DFT results

Task: estimate the PET-OMAD-S (machine-learned potential) result for SnGe in F-43m (at 1.5 GPa).
Answer: average volume per atom 27.7 Å³ per atom

Q: What does PET-OMAD-S (machine-learned potential) give for BaTeSe2 in P4mm?
A: The C44 is 12.23 GPa, the ν_VRH is 0.290, the aggregate compressional wave velocity V_P is 3.240 km s⁻¹, the isotropic aggregate V_S is 1.763 km s⁻¹ and the Debye temperature derived from elastic moduli is 188.1 K.

Task: estimate the rVV10 result for ZrHf2S4Te2 in P3m1 (under an applied pressure of 4 GPa) (remark: without LO-TO splitting).
Answer: maximum zone-center phonon frequency (no LO-TO splitting) 325 cm^-1

Task: estimate the HSE06+D3(BJ) result for La2GaAl in R3m.
Answer: density of states within about 0.2 eV of the Fermi energy 0.538 states/eV per atom and mean Fermi speed 4.547 10⁵ m/s